First-principles data

At the PBE+D3(BJ) level, a two-dimensional crystal of tin(II) oxide in Pmn21, orthorhombic (3-layer-thick film) shows a cleavage energy of 0.42 J/m2.
At the LDA level, a two-dimensional crystal of PbBrI in P3m1, trigonal (2-layer-thick film) shows a cleavage energy of 0.13 J/m2.